Simulation summary

r2SCAN+rVV10 predicts that a film of PdCoO2 (0001) [R-3m] on Si3Ge (210) [P-4m2] [diamond structure (310)] (remark: this method failed a lab check: work of separation) has a work of separation of 4.14 J/m².

r2SCAN+rVV10 gives Pd (111)/TiAl-terminated Ti3AlN (001) (antiperovskite type) (remark: this method failed its lab check) a work of separation of 4.72 J/m², a work of adhesion (at most twice the metal's surface energy) of 3.78 J/m² and a contact angle of 0 degrees.

r2SCAN+rVV10 predicts that a film of Mo2C (010) [Pbcn] on Ag4SiO4 (110) [P42/n] (remark: this method failed a lab check: work of separation) has a work of separation of 2.88 J/m².

Experiment gives Cr on InP a Schottky barrier for electrons of 0.45 eV (300 K, n-type, highest reported value). r2SCAN with HSE06 band edges predicts that Cr on InP(110) (remark: this method failed a lab check: a barrier's change between two contacts on one III–V crystal; this method failed a lab check: a barrier's change between two nitrides or other such compounds on Si or Ge) has an electron barrier of 0.39 eV and a hole barrier of 0.95 eV.

DFT (r2SCAN) predicts that Bi_Ge or Bi_Si at the Si0.75Ge0.25/Si(110) interface (sheet concentration of 0.6×10¹⁴ atoms/cm²) (remark: the alloy is an ordered stand-in) has a segregation energy (from the interior of Si) of -0.04 eV and a segregation energy (from the interior of Si0.75Ge0.25) of 0.00 eV.

r2SCAN+rVV10 with HSE06 band edges predicts that YGe (001) [Cmcm] on top of Si3Ge (210) [P-4m2] [diamond structure (310)] (remark: this method failed a lab check: a barrier's change between two metals on one substrate) has an electron barrier of 0.40 eV and a hole barrier of 0.42 eV.

DFT (r2SCAN) predicts that crystalline W3Zn on amorphous Al2O3, with 2 O/nm² at the interface (remark: a learned potential made the glass; this method failed its lab check) has an effective work function of 4.238 eV.

r2SCAN+rVV10 predicts that a film of SiTe2 (10-10) [P-3m1] on InN (10-10) [P63mc] (remark: this method failed a lab check: work of separation) has a work of separation of 1.36 J/m².

r2SCAN with HSE06 band edges gives Y3Si5 on Si(001), with segregated Ir (remark: this method failed its lab check) an electron barrier of 0.34 eV and a hole barrier of 0.78 eV.

r2SCAN+rVV10 with HSE06 band edges gives ZrSi2 (021) [Cmcm] on top of CaCN2 (01-12) [R-3m] (remark: this method failed a lab check: a barrier's change between two metals on one substrate) an electron barrier of 2.62 eV and a hole barrier of 2.23 eV.

hybrid DFT (HSE06) gives antimony occupying the germanium site at the interface of GeO2 grown on (111)-oriented germanium (sheet concentration of 1.79×10¹⁴ atoms/cm²) (remark: another sort of site lies lower; energies inside the oxide are probably several eV too high; an idealized interface; this method failed its lab check) an energy relative to the main interface site (in place of Ge, in the interior of Ge) of 0.08 eV, an energy relative to the main interface site (in place of Ge, in the third atomic layer of Ge) of 0.00 eV, an energy relative to the main interface site (in place of O, in the interface) of -0.20 eV and an energy relative to the main interface site (in place of Ge, in the interior of GeO2) of 1.33 eV.

r2SCAN+rVV10 predicts that C2221 Y3TaO7(010) on Cm AlGa3N4(010) [wurtzite (11-20)] has a work of separation of 1.39 J/m², a shortest distance across of 1.74 Å and an interface dipole of 0.00 eV.